Calculated properties

Mg6Al7 (R-3m); DFT (r2SCAN); intraband plasma energy at the r2SCAN level 6.55 eV; r2SCAN resistivity of a square wire of width 8 nm at 300 K 18.5 uOhm cm; r2SCAN electron-phonon resistivity at 77 K in the Ziman approximation 1.22 uOhm cm; Drude momentum relaxation time at T = 300 K calculated with r²SCAN 11.4 fs; r2SCAN phonon-limited TCR at 300 K 0.383 % per K; maximum-to-minimum directional resistivity ratio from the r²SCAN functional 1.83
Ca2SrO3 (P-3m1); hybrid DFT (HSE06); magnetic moment 0.00 Bohr magnetons per atom